Computed values

Task: estimate the DD-PBE0 on HSE06 geometries result for a pair made of Ta on the Hf site and In on the Hf site in monoclinic hafnium oxide (charge +1, spin 1/2, about C1 symmetry, nucleus: O with 2 Hf at 2.14 to 2.23 Å and 1 In at 2.20 Å, with the most spin).
Answer: isotropic ¹⁷O hyperfine coupling a -44.1 MHz, axial ¹⁷O hyperfine coupling b (A∥ = a + 2b) -122 MHz, quadrupole coupling eQVzz/h of ¹⁷O -13.8 MHz and net spin on the atom (in its Voronoi cell) 0.820 electrons

Task: estimate the HSE06 hybrid DFT result for a pair made of an O self-interstitial and W on the Hf site in ordered Hf$_{0.5}$Zr$_{0.5}$O$_{2}$ (Pc) (polar orthorhombic phase, Hf and Zr in alternate (001) planes, charge -1, spin 1/2, about C1 symmetry, nucleus: O with 1 W at 1.99 Å, 1 Hf at 2.11 Å and 1 Zr at 2.16 Å, part of the defect, 1.99 Å from the atom with the most spin).
Answer: isotropic ¹⁷O hyperfine coupling a -5.56 MHz, axial ¹⁷O hyperfine coupling b (A∥ = a + 2b) -8.38 MHz, quadrupole coupling eQVzz/h of ¹⁷O -3.67 MHz, field-gradient asymmetry η 0.37, net spin on the atom (in its Voronoi cell) 0.052 electrons and net s spin on the atom (in its PAW sphere) 0.001 electrons